HfNbTe4 (P-3m1)
functional: optB86b-vdW
net magnetic moment μ: 0.0 μ_B/atom

trigonal KVTeO6 (#163)
functional: r2SCAN
net magnetic moment μ: 0.0 μ_B/atom

NiAs-type BaO (P63/mmc)
functional: r2SCAN0
net magnetic moment μ: 0.0 μ_B/atom

tetragonal Ta3Se2 (tantalum selenide) (#139)
functional: optB86b-vdW
net magnetic moment μ: 0.0 μ_B/atom

orthorhombic Tm6Ni2Sn intermetallic (#71)
functional: PBEsol
remark: 4f moments left out
net magnetic moment μ: 0.0 μ_B/atom

orthorhombic TiPdSi (titanium palladium silicide) (#62)
functional: r2SCAN
net magnetic moment μ: 0.0 μ_B/atom

orthorhombic CrMnAs2 (chromium manganese arsenide) (#31)
functional: OFR2
net magnetic moment μ: 0.3 μ_B/atom

triclinic La2Si3O9 (#2)
functional: r2SCAN+rVV10
net magnetic moment μ: 0.0 μ_B/atom

Pr2AgSi3 (P6/mmm)
functional: r2SCAN
remark: 4f moments left out
net magnetic moment μ: 0.0 μ_B/atom

monoclinic Sr3Zn2Bi4 intermetallic (#12)
functional: r2SCAN
net magnetic moment μ: 0.0 μ_B/atom

tetragonal ScHfRh2 intermetallic (#139)
functional: r2SCAN
net magnetic moment μ: 0.0 μ_B/atom

trigonal MgZr2Rh3 intermetallic (#164)
functional: r2SCAN
net magnetic moment μ: 0.0 μ_B/atom

o'-P2O5 (#62)
functional: r2SCAN+rVV10
net magnetic moment μ: 0.0 μ_B/atom

monoclinic Sc2NiGe (scandium nickel germanide) (#11)
functional: r2SCAN
net magnetic moment μ: 0.0 μ_B/atom

Sc5TiN6 (C2/m)
functional: r2SCAN
net magnetic moment μ: 0.0 μ_B/atom

triclinic Cu2InAlTeS3 (#1)
functional: r2SCAN
net magnetic moment μ: 0.0 μ_B/atom